## additional S atom in a-TiSi, in one cell, at the highest saddle of the easiest endless path, with nearby atoms Si 2.20, Ti 2.25, Ti 2.32, Ti 2.33 Å away
DFT-r2SCAN results
remark: a learned potential made the glass; no mode is imaginary here, as the unstable one also moves the host
vibrational frequency of S in the fixed host (lowest of three modes): 131 cm⁻¹
vibrational frequency of S in the fixed host (middle of three modes): 327 cm⁻¹
vibrational frequency of S in the fixed host (highest of three modes): 449 cm⁻¹

## hexagonal MoP (#187), rhodium impurity atoms dissolved, chemical potentials bounded by the elemental phases or spontaneous vacancy formation, competing compounds not considered
RPBE on r2SCAN geometries results
remark: the same calculation in r2SCAN missed its lab check
equilibrium activation energy of diffusion by Mo vacancies, from its most stable site (Mo-rich): 5.51 eV
equilibrium activation energy of diffusion by Mo vacancies, from its most stable site (P-rich): 4.25 eV